DFT results

Task: estimate the r²SCAN result for Ba2PdIrO6 (No. 225).
Answer: density 8.01 g/cm3 and energy of cohesion 4.94 eV/atom

Task: estimate the r²SCAN result for Rb3YF6 (No. 225).
Answer: density 3.49 g/cm3, decomposition energy (negative if stable) 66 meV atom⁻¹ and energy of cohesion 4.67 eV/atom

Task: estimate the r2SCAN+rVV10 result for CuCl2 (Pnnm).
Answer: density 3.54 g/cm3, decomposition energy (negative if stable) 7 meV atom⁻¹ and energy of cohesion 3.05 eV/atom
Measurements on CuCl2 (C2/m) find a density of 3.386 g/cm³ and a cohesive energy of 2.85 eV per atom (heats of formation).

Task: estimate the r²SCAN result for Cs13Fe2O5 (No. 150).
Answer: density 2.34 g/cm3, decomposition energy (negative if stable) 29 meV atom⁻¹, energy of cohesion 2.51 eV/atom and DOS at E_F 0.50 per eV per atom

Task: estimate the r²SCAN result for CeRhSi (P213).
Answer: density 7.12 g/cm3, decomposition energy (negative if stable) 16 meV atom⁻¹, energy of cohesion 5.69 eV/atom and DOS at E_F 0.47 per eV per atom

Q: What does r²SCAN give for LiNi3Ga2O8 (No. 166)?
A: The density is 5.65 g/cm3, the decomposition energy (negative if stable) is 30 meV atom⁻¹ and the energy of cohesion is 4.71 eV/atom.

Q: What does PBE give for shandite-type Ni3Pb2Se2 (R-3m)?
A: The density is 9.09 g/cm3, the decomposition energy (negative if stable) is 83 meV atom⁻¹, the energy of cohesion is 3.87 eV/atom and the DOS at E_F is 0.61 per eV per atom.

Q: What does r2SCAN+rVV10 give for Gd2TeSe2 (No. 71)?
A: The density is 6.10 g/cm3, the decomposition energy (negative if stable) is 32 meV atom⁻¹ and the energy of cohesion is 5.26 eV/atom.

Task: estimate the PBE result for LiLa4B3N6 (Im-3m).
Answer: density 5.57 g/cm3, decomposition energy (negative if stable) 214 meV atom⁻¹, energy of cohesion 5.95 eV/atom and DOS at E_F 0.50 per eV per atom

Q: What does r2SCAN+U give for Li2Mn3Fe2O10 (No. 8)?
A: The density is 4.44 g/cm3 and the decomposition energy (negative if stable) is 47 meV atom⁻¹.

Task: estimate the r²SCAN result for CrWO4 (No. 109).
Answer: density 7.80 g/cm3, decomposition energy (negative if stable) 76 meV atom⁻¹ and energy of cohesion 6.08 eV/atom

Q: What does r2SCAN+U give for CoRuBr6 (No. 5)?
A: The density is 4.60 g/cm3 and the decomposition energy (negative if stable) is -11 meV atom⁻¹.

Q: What does PBE give for Co2MnO5 (No. 15)?
A: The density is 5.77 g/cm3, the decomposition energy (negative if stable) is 51 meV atom⁻¹, the energy of cohesion is 4.92 eV/atom and the DOS at E_F is 0.20 per eV per atom.

Task: estimate the r²SCAN result for Tl2Cu2ZrTe4 (No. 134) (non-spin-polarized).
Answer: density 6.97 g/cm3 and energy of cohesion 3.47 eV/atom

Q: What does r²SCAN give for Cs2AgH3 (No. 14)?
A: The density is 3.87 g/cm3 and the energy of cohesion is 2.06 eV/atom.

Task: estimate the r2SCAN+rVV10 result for RbAlSb2 (No. 9).
Answer: density 4.18 g/cm3, decomposition energy (negative if stable) 6 meV atom⁻¹ and energy of cohesion 2.96 eV/atom